Calculated properties

With RPBE, we obtain for Cr segregated at the Σ3 (111)[1-10] symmetric tilt grain boundary in fcc Cu (solute coverage of one atom per 0.66 nm²) (remark: the same calculation in r2SCAN missed its lab check) a segregation energy at the most stable site, relative to a substitutional site in bulk Cu (negative = favorable segregation) of 0.03 eV.